[r2SCAN+rVV10] gold dichloride (AuCl2) [P-1, no. 2]: average volume of gold atoms by Bader partitioning = 21.1 Å3, average volume of chlorine atoms by Bader partitioning = 26.5 Å3
[r2SCAN+rVV10] H3Br2I [Cmc21, no. 36]: electron density-of-states effective mass = 1.2 m_e, effective density of states in the conduction band at room temperature = 3.4e+19 cm^-3, energy of the next conduction band above the lowest one = 0.73 eV, hole effective mass mp* = 0.76 m_e, valence band DOS mass = 4.9 m_e, effective density of states in the valence band at room temperature = 2.8e+20 cm^-3
[r2SCAN+rVV10] HfSr2Se4 [Pbam, no. 55]: Hf 5d orbital occupancy per atom = 2.5, Se 4p orbital occupancy per atom = 5.0, VBM-referenced center of mass of the occupied Se 4p partial DOS = -2.10 eV
[DFT (r2SCAN)] K2PuB2O6 [R-3m, no. 166]: B–O nearest-neighbor distance = 1.38 angstrom, Pu–O nearest-neighbor distance = 2.23 angstrom, K–O nearest-neighbor distance = 2.87 angstrom